Calculated properties

When a surface Ir atom (bonded to 9 Ir, and to N of the adsorbate; 0.2 Å above the adsorbate-free surface's top heavy atom) beside intact adsorbed NF3 on clean Ir(111) (coverage 0.98 × 10¹⁴ cm⁻²) is calculated with r²SCAN ΔSCF on r²SCAN+rVV10 geometries (remark: its lab check passed, but had no case like this; at best metastable, as a reacted form is lower), the core-level Ir 4f7/2 binding energy (from the Fermi level, calibrated to one measured line) is 60.79 eV, the core-level Ir 4f7/2 binding-energy shift (relative to the substrate's own line) is -0.02 eV, the initial-state part of the Ir 4f7/2 shift (relative to the substrate's own line) is -0.15 eV and the final-state (screening) part of the Ir 4f7/2 shift (relative to the substrate's own line) is 0.13 eV.
When the reaction O-H* + MoO2Cl2 → O-MoO2Cl* + HCl at a full inhibitor layer of (dimethylamino)trimethylsilane (bound by SiMe3(NMe2) + H* → SiC3H9* + C2H7N; 2.5 per nm²) on α-cristobalite SiO2(101) with 4.9 single silanols per nm² (1.63 nm² cell, gas at 10 Pa) is calculated with transition-state theory on optB88-vdW//r²SCAN+rVV10 (remark: not checked against measurements; with estimated vibrations), the Arrhenius activation energy of the reaction from the adsorbed state (400 °C) is 0.91 eV, the log10 of the rate constant of the reaction from the adsorbed state in s⁻¹ (400 °C) is 3.8, the log10 of the reverse rate constant in s⁻¹ (400 °C) is 9.0 and the log10 of the reaction probability per collision (400 °C) is -10.1.